Relaxed structures from a DFT study of SiH2I2 adsorbed on bare bixbyite In2O3(111)

They can include metastable forms and reference structures, such as a clean host or a free molecule. Learned potentials proposed many of the starting structures, and made any amorphous part.

A slab (H2I2In48O72Si), relaxed in r2SCAN+rVV10 with the first 40 atoms held:
125
Lattice="14.3236 0 0 -7.1618 12.4046 0 0 0 29" pbc="T T F"
O -0.072 6.263 5
O 1.769 9.211 5
O -1.705 9.331 5
O 3.417 6.011 5.369
O -3.668 6.436 5.37
O 0.243 12.359 5.369
O 10.505 0.03 5.508
O 8.788 2.981 5.468
O 1.933 3.287 5.507
O 5.347 3.3 5.468
O 7.343 6.12 5.468
O 9.039 9.083 5.508
In -0.003 8.268 5.784
In 6.966 1.944 5.857
In 9.152 5.06 5.857
In 5.36 5.396 5.857
In -1.804 5.543 5.966
In 3.259 8.071 5.965
In -1.462 11.191 5.966
In 10.611 2.016 6.104
In 3.6 2.203 6.105
In 1.517 5.307 6.093
In 7.268 8.181 6.105
In -3.327 8.433 6.094
In 1.802 11.065 6.093
In 0.326 2.225 6.333
In -5.4 11.005 6.333
In 5.066 11.575 6.333
O 1.904 0.682 6.372
O 12.775 1.308 6.37
O 6.798 10.41 6.373
O 5.116 0.781 6.595
O 11.085 4.04 6.595
O 5.277 7.579 6.595
O -0.346 4.232 6.854
O 3.665 9.989 6.854
O -3.326 10.585 6.854
O 1.596 7.308 7.069
O -1.633 7.364 7.07
O 0.03 10.133 7.069
O 7.211 2.212 7.95
O 5.452 5.048 7.953
O 8.805 5.164 7.95
O 10.524 1.814 8.234
O 3.476 2.389 8.229
O 7.488 8.202 8.232
O 1.925 4.873 8.381
O -3.927 8.286 8.354
O 1.976 11.64 8.356
O 0.286 1.972 8.479
O -5.604 11.139 8.47
O 5.285 11.678 8.47
In 5.602 7.105 8.738
In 2.058 0.832 8.79
In 5.359 1.282 8.771
In 10.531 3.983 8.756
In 6.851 10.214 8.791
In 12.562 1.337 8.886
In -0.005 4.13 8.984
In 7.159 4.141 8.97
In -3.585 10.328 8.961
In 3.57 10.351 8.977
In 1.744 6.934 9.13
In -2.052 7.436 9.114
In 0.302 10.453 9.131
In 8.695 1.152 9.159
In 3.788 4.282 9.192
In 8.972 6.971 9.185
O -1.601 9.52 9.441
O -0.307 6.28 9.488
O 1.937 9.006 9.524
O 5.186 9.018 9.54
O -1.937 3.364 9.625
O -3.261 12.371 9.563
O 6.823 0.074 9.733
O 10.855 5.874 9.712
O 3.807 6.451 9.715
O 5.506 3.127 9.982
O 8.865 3.262 9.972
O 7.098 6.08 9.986
O 1.659 0.943 10.838
O 7.079 10.553 10.874
O 12.654 0.866 10.973
O 0.336 4.039 11.107
O -3.855 10.092 11.079
O 3.626 10.701 11.127
O 9.055 0.748 11.224
O 9.196 7.493 11.344
O 3.236 4.231 11.354
O 0.321 10.232 11.392
In -0.325 6.054 11.625
O 1.541 6.99 11.61
O -1.921 7.583 11.57
In -1.775 9.666 11.58
In 2.09 9.168 11.708
In 5.365 9.489 11.717
In 10.723 6.07 11.842
In 3.686 6.248 11.844
In -3.797 12.253 11.83
In 7.138 0.04 11.921
In -1.542 2.957 11.886
In 0.066 0.042 12.018
In 1.812 2.748 11.982
In 8.626 9.49 11.964
In 10.921 0.196 12.09
In 8.945 2.884 12.067
In 5.187 3.204 12.087
In 7.357 6.315 12.087
O -1.935 4.984 12.448
O 3.833 8.23 12.431
O -1.87 11.576 12.417
O 6.986 2.151 12.462
O 8.979 4.98 12.482
O 5.53 5.295 12.473
O 3.666 1.839 12.572
O 10.884 2.269 12.608
O 6.923 8.325 12.58
O 0.073 1.983 12.918
O -5.472 11.37 12.895
O 5.51 11.375 13.143
I 1.856 11.381 14.137
Si 5.698 11.142 14.767
H 7.091 10.75 15.061
H 4.732 10.135 15.253
I 12.427 0.849 15.919

A slab (H2I2In48O72Si), relaxed in r2SCAN+rVV10 with the first 40 atoms held:
125
Lattice="14.3236 0 0 -7.1618 12.4046 0 0 0 29" pbc="T T F"
O -0.072 6.263 5
O 1.769 9.211 5
O -1.705 9.331 5
O 3.417 6.011 5.369
O -3.668 6.436 5.37
O 0.243 12.359 5.369
O 10.505 0.03 5.508
O 8.788 2.981 5.468
O 1.933 3.287 5.507
O 5.347 3.3 5.468
O 7.343 6.12 5.468
O 9.039 9.083 5.508
In -0.003 8.268 5.784
In 6.966 1.944 5.857
In 9.152 5.06 5.857
In 5.36 5.396 5.857
In -1.804 5.543 5.966
In 3.259 8.071 5.965
In -1.462 11.191 5.966
In 10.611 2.016 6.104
In 3.6 2.203 6.105
In 1.517 5.307 6.093
In 7.268 8.181 6.105
In -3.327 8.433 6.094
In 1.802 11.065 6.093
In 0.326 2.225 6.333
In -5.4 11.005 6.333
In 5.066 11.575 6.333
O 1.904 0.682 6.372
O 12.775 1.308 6.37
O 6.798 10.41 6.373
O 5.116 0.781 6.595
O 11.085 4.04 6.595
O 5.277 7.579 6.595
O -0.346 4.232 6.854
O 3.665 9.989 6.854
O -3.326 10.585 6.854
O 1.596 7.308 7.069
O -1.633 7.364 7.07
O 0.03 10.133 7.069
O 7.215 2.188 7.978
O 5.46 5.049 7.96
O 8.803 5.135 7.965
O 10.505 1.819 8.244
O 3.489 2.387 8.238
O 7.486 8.202 8.235
O 1.932 4.87 8.358
O -3.92 8.285 8.358
O 1.97 11.653 8.384
O 0.317 1.991 8.463
O -5.602 11.14 8.462
O 5.276 11.678 8.461
In 2.053 0.825 8.821
In 5.365 1.277 8.783
In 12.586 1.358 8.821
In 10.522 3.979 8.763
In 5.603 7.13 8.754
In 6.848 10.22 8.829
In 0.002 4.136 8.965
In 7.161 4.131 8.991
In -3.593 10.329 8.964
In 3.574 10.345 8.974
In 1.734 6.913 9.112
In -2.055 7.435 9.113
In 0.299 10.452 9.116
In 8.713 1.148 9.237
In 3.793 4.288 9.17
In 8.968 6.973 9.193
O -0.311 6.28 9.479
O 1.879 8.997 9.478
O -1.576 9.526 9.469
O -1.927 3.399 9.565
O 5.172 9.035 9.583
O -3.248 12.369 9.561
O 10.844 5.875 9.709
O 3.798 6.462 9.7
O 6.856 0.06 9.785
O 5.518 3.121 10.016
O 8.854 3.216 10.047
O 7.098 6.073 9.988
O 1.638 0.898 10.868
O 12.762 0.936 10.855
O 7.127 10.535 10.874
O 0.355 4.04 11.083
O -3.873 10.07 11.065
O 3.469 10.713 11.094
O 3.199 4.257 11.332
O 9.04 0.766 11.428
O 9.2 7.481 11.352
In -0.326 6.046 11.614
O 1.547 6.961 11.572
O -1.921 7.57 11.557
In 2.102 9.095 11.613
In -1.814 9.638 11.601
O 0.344 10.183 11.578
In -1.468 2.964 11.822
In 10.726 6.068 11.839
In 3.691 6.286 11.829
In -3.84 12.236 11.848
In 5.359 9.616 11.854
In -0.012 12.31 11.929
In 11.093 0.206 11.988
In 1.793 2.717 11.978
In 8.614 9.478 11.984
In 5.053 3.303 12.076
In 7.354 6.336 12.088
In 9.073 2.893 12.161
In -7.152 12.398 12.158
O -1.928 4.982 12.429
O 3.817 8.259 12.442
O -1.909 11.557 12.366
O 11.013 2.263 12.533
O 8.971 4.978 12.468
O 5.507 5.338 12.463
O 3.65 1.845 12.565
O 6.801 2.13 12.602
O 6.911 8.318 12.581
O 0.081 1.997 12.944
O -5.456 11.338 12.942
O 5.402 11.457 12.948
H 7.406 0.313 13.881
Si 6.712 1.742 14.269
H 6.005 3.024 14.627
I 8.952 2.423 15.249
I 5.152 0.384 15.681

A slab (H2I2In48O72Si), relaxed in r2SCAN+rVV10 with the first 40 atoms held:
125
Lattice="14.3236 0 0 -7.1618 12.4046 0 0 0 29" pbc="T T F"
O -0.072 6.263 5
O 1.769 9.211 5
O -1.705 9.331 5
O 3.417 6.011 5.369
O -3.668 6.436 5.37
O 0.243 12.359 5.369
O 10.505 0.03 5.508
O 8.788 2.981 5.468
O 1.933 3.287 5.507
O 5.347 3.3 5.468
O 7.343 6.12 5.468
O 9.039 9.083 5.508
In -0.003 8.268 5.784
In 6.966 1.944 5.857
In 9.152 5.06 5.857
In 5.36 5.396 5.857
In -1.804 5.543 5.966
In 3.259 8.071 5.965
In -1.462 11.191 5.966
In 10.611 2.016 6.104
In 3.6 2.203 6.105
In 1.517 5.307 6.093
In 7.268 8.181 6.105
In -3.327 8.433 6.094
In 1.802 11.065 6.093
In 0.326 2.225 6.333
In -5.4 11.005 6.333
In 5.066 11.575 6.333
O 1.904 0.682 6.372
O 12.775 1.308 6.37
O 6.798 10.41 6.373
O 5.116 0.781 6.595
O 11.085 4.04 6.595
O 5.277 7.579 6.595
O -0.346 4.232 6.854
O 3.665 9.989 6.854
O -3.326 10.585 6.854
O 1.596 7.308 7.069
O -1.633 7.364 7.07
O 0.03 10.133 7.069
O 7.218 2.203 7.955
O 5.458 5.05 7.956
O 8.809 5.161 7.956
O 10.52 1.817 8.232
O 3.472 2.384 8.235
O 7.488 8.205 8.236
O 1.931 4.864 8.371
O -3.918 8.296 8.368
O 1.976 11.643 8.363
O 0.307 1.985 8.469
O -5.599 11.138 8.469
O 5.276 11.679 8.47
In 2.046 0.824 8.831
In 5.35 1.288 8.757
In 12.579 1.358 8.834
In 10.531 3.992 8.753
In 5.604 7.125 8.752
In 6.848 10.22 8.826
In -0.002 4.131 8.973
In 7.161 4.138 8.969
In -3.584 10.336 8.974
In 3.57 10.335 8.977
In 1.739 6.905 9.119
In -2.051 7.444 9.115
In 0.306 10.458 9.124
In 8.714 1.147 9.179
In 3.794 4.278 9.189
In 8.971 6.979 9.193
O -0.321 6.274 9.475
O 1.883 8.989 9.48
O -1.577 9.53 9.476
O -1.935 3.399 9.584
O 5.178 9.031 9.579
O -3.254 12.375 9.579
O 6.828 0.075 9.718
O 10.85 5.885 9.717
O 3.812 6.448 9.708
O 5.516 3.116 9.987
O 8.867 3.235 9.98
O 7.102 6.073 9.989
O 1.629 0.9 10.882
O 12.719 0.953 10.886
O 7.121 10.543 10.88
O 0.342 4.029 11.096
O -3.841 10.088 11.097
O 3.482 10.675 11.108
O 9.057 0.713 11.305
O 3.241 4.22 11.352
O 9.203 7.489 11.354
O 1.557 6.938 11.531
O 0.359 10.276 11.511
In -0.328 6.039 11.606
O -1.9 7.588 11.59
In 2.075 9.082 11.623
In -1.761 9.672 11.613
In 10.725 6.07 11.845
In 3.717 6.245 11.833
In 5.351 9.602 11.836
In 7.082 0.076 11.857
In -1.521 2.96 11.857
In -3.834 12.237 11.856
In 11.046 0.198 11.984
In 1.802 2.721 11.982
In 8.619 9.483 11.981
In 8.968 2.878 12.073
In 5.173 3.202 12.086
In 7.357 6.324 12.088
In 7.155 12.402 12.164
O -1.931 4.983 12.448
O 3.818 8.228 12.443
O -1.875 11.591 12.44
O 6.988 2.155 12.492
O 8.98 4.973 12.486
O 5.537 5.284 12.485
O 3.666 1.83 12.586
O 10.906 2.262 12.587
O 6.913 8.316 12.582
O 0.068 2.002 12.953
O -5.465 11.342 12.952
O 5.374 11.454 12.963
H 3.612 10.273 14.363
I 0.889 8.539 14.792
I 8.485 0.11 14.867
Si 2.457 10.372 15.278
H 2.792 10.304 16.712

A slab (H2I2In48O72Si), relaxed in r2SCAN+rVV10 with the first 40 atoms held:
125
Lattice="14.3236 0 0 -7.1618 12.4046 0 0 0 29" pbc="T T F"
O -0.072 6.263 5
O 1.769 9.211 5
O -1.705 9.331 5
O 3.417 6.011 5.369
O -3.668 6.436 5.37
O 0.243 12.359 5.369
O 10.505 0.03 5.508
O 8.788 2.981 5.468
O 1.933 3.287 5.507
O 5.347 3.3 5.468
O 7.343 6.12 5.468
O 9.039 9.083 5.508
In -0.003 8.268 5.784
In 6.966 1.944 5.857
In 9.152 5.06 5.857
In 5.36 5.396 5.857
In -1.804 5.543 5.966
In 3.259 8.071 5.965
In -1.462 11.191 5.966
In 10.611 2.016 6.104
In 3.6 2.203 6.105
In 1.517 5.307 6.093
In 7.268 8.181 6.105
In -3.327 8.433 6.094
In 1.802 11.065 6.093
In 0.326 2.225 6.333
In -5.4 11.005 6.333
In 5.066 11.575 6.333
O 1.904 0.682 6.372
O 12.775 1.308 6.37
O 6.798 10.41 6.373
O 5.116 0.781 6.595
O 11.085 4.04 6.595
O 5.277 7.579 6.595
O -0.346 4.232 6.854
O 3.665 9.989 6.854
O -3.326 10.585 6.854
O 1.596 7.308 7.069
O -1.633 7.364 7.07
O 0.03 10.133 7.069
O 5.462 5.044 7.943
O 7.219 2.195 7.954
O 8.799 5.154 7.952
O 10.521 1.816 8.237
O 3.467 2.385 8.231
O 7.489 8.196 8.225
O 1.943 4.859 8.357
O -3.905 8.293 8.353
O 1.972 11.638 8.377
O 0.306 1.986 8.466
O -5.605 11.155 8.471
O 5.291 11.677 8.484
In 5.61 7.125 8.749
In 2.041 0.831 8.827
In 5.346 1.286 8.756
In 12.58 1.354 8.797
In 10.51 4.018 8.755
In 6.865 10.194 8.836
In 0.018 4.13 8.956
In 7.162 4.13 8.971
In -3.586 10.331 8.986
In 3.571 10.328 8.975
In 3.818 4.294 9.147
In 1.739 6.91 9.117
In -2.041 7.434 9.14
In 0.279 10.451 9.127
In 8.713 1.14 9.189
In 8.979 6.976 9.186
O -1.939 3.402 9.529
O -0.288 6.221 9.472
O 1.863 9.001 9.488
O -1.59 9.565 9.51
O 3.878 0.001 9.6
O 5.179 9.032 9.581
O 6.828 0.071 9.715
O 3.805 6.474 9.69
O 10.839 5.875 9.76
O 5.522 3.105 9.979
O 8.867 3.206 9.981
O 7.066 6.05 9.978
O 1.563 0.972 10.903
O 12.767 1.016 10.896
O 7.17 10.461 10.891
O 0.29 3.932 11.119
O -3.87 10.123 11.089
O 3.503 10.684 11.097
O 3.267 4.255 11.264
O 9.127 7.502 11.255
O 9.046 0.694 11.357
O -1.835 7.562 11.407
O 1.56 6.942 11.542
In -0.31 6.028 11.625
In 2.071 9.105 11.621
O 0.338 10.255 11.615
In -1.672 3.048 11.694
In -1.828 9.639 11.699
In 7.054 0.071 11.845
In 3.716 6.266 11.824
In 1.879 2.805 11.901
In 5.366 9.575 11.855
In -3.841 12.247 11.854
In 11.056 0.194 11.967
In 10.71 6.218 11.955
In 7.158 12.309 12.019
In 8.94 2.902 12.084
In 5.191 3.224 12.076
In 7.355 6.337 12.076
In 8.689 9.435 12.139
O -1.945 4.997 12.428
O 3.796 8.246 12.444
O -1.894 11.617 12.433
O 6.975 2.145 12.48
O 8.967 4.983 12.464
O 5.52 5.295 12.478
O 3.649 1.864 12.566
O 10.896 2.258 12.573
O 6.9 8.307 12.633
O -5.49 11.424 12.947
O 5.407 11.483 12.919
O 0.009 2.008 13.122
I -3.602 8.294 14.178
I 1.387 4.619 14.625
Si 0.058 2.46 14.675
H -1.255 2.838 15.229
H 0.848 1.568 15.541
